First-principles data

At the DFT-r2SCAN level, YMgZn3 (space group Cmcm) (remark: metallic, and in good metals electrons carry most of the heat) shows a Pugh's ductility index (B/G) of 2.08, a compressional wave velocity of 4.48 km/s, a shear-wave speed c_s of 2.43 km/s, a Debye-averaged speed of sound of 2.71 km/s, a Debye temp. of 300 K and a minimal lattice thermal conductivity (k_min) of 0.72 W m⁻¹ K⁻¹.

According to r2SCAN+U, rhombohedral NiCo₂AsO₆ (space group R3) has a modulus of rigidity of 97.0 GPa, a modulus of elasticity of 251 GPa, a Poisson ratio of 0.30, a crystal density of 6.07 g cm⁻³, a bulk modulus (K) of 203 GPa and a universal elastic anisotropy index of 0.30.

According to DFT-r2SCAN, Y4Pt2Zn5 (space group P2/m) has a volume-normalized absorption cross section of a small nanosphere in water (400–700 nm) of 24 μm²/μm³ and a volume-normalized absorption cross section of a small nanosphere in water (700–1350 nm) of 5.1 μm²/μm³.

At the r2SCAN+rVV10 shifted to the HSE06 gap level, orthorhombic RbGdMgSe₃ (space group Cmcm) shows a refractive index n_a at 589 nm of 2.36, a refractive index along the b axis at 589 nm of 2.22 and a n (E ∥ c, λ = 589 nm) of 2.32.

At the DFT-r2SCAN level, rhombohedral ZrFe₃ (space group R-3m) shows a Zr 4d orbital occupancy per atom of 3.1, a Zr 4d-band center vs. E_F (occupied states) of -2.32 eV, a Fe 3d orbital occupancy per atom of 6.8 and a Fe 3d-band center vs. E_F (occupied states) of -2.48 eV.

According to DFT-r2SCAN, monoclinic EuPdAt₄O₁₂ (space group C2) has a net spin moment of 0.38 μB/atom.

At the DFT-r2SCAN level, orthorhombic Sr₂Mn₂O₄Te (space group Pnma) shows an average Bader charge of Sr of 1.59 e, an average Bader charge of Mn of 1.61 e, an average Bader charge of O of -1.29 e and an average Bader charge of Te of -1.26 e.

According to r2SCAN+rVV10, monoclinic C₆H₄CdN₄S₂ (space group P2₁/m) has an average volume of cadmium atoms by Bader partitioning of 15.6 Å3, an average volume of carbon atoms by Bader partitioning of 10.2 Å3, an average volume of nitrogen atoms by Bader partitioning of 17.1 Å3, an average volume of hydrogen atoms by Bader partitioning of 6.2 Å3 and an average volume of sulfur atoms by Bader partitioning of 29.7 Å3.

At the r2SCAN+rVV10 level, C10H12BN3O2 (space group Pc) shows an energy above the hull (EAH) of 203 meV per atom, an atomization energy per atom of 4.97 eV/atom and a crystal density of 1.50 g cm⁻³.

According to DFT-r2SCAN, tetragonal DyFe₂Si₂ (space group I4/mmm) has a spectral reflectance R(λ) at 450 nm of 39 %, a spectral reflectance R(λ) at 550 nm of 46 %, a spectral reflectance R(λ) at 633 nm of 47 % and a spectral reflectance R(λ) at 650 nm of 47 %.

At the DFT-r2SCAN level, BaPt2Ga (space group R-3m) shows an interband ε_2 at 0.5 eV of 56, an interband ε_2 at 0.75 eV of 40, an interband ε_2 at 1 eV of 24, an interband ε_2 at 1.25 eV of 12, an interband ε_2 at 1.5 eV of 13 and an interband ε_2 at 2 eV of 9.5.

At the r2SCAN+rVV10 level, trigonal CaYInCl₆ (space group P-31c) shows an average Bader charge of Ca of 1.60 e, an average Bader charge of Y of 2.18 e, an average Bader charge of In of 0.85 e and an average Bader charge of Cl of -0.77 e.